DFT results

Within r²SCAN, Zn$_2$SiO$_5$ (Imm2) is found to have an E(VB) − E(VB−1) of 0.86 eV.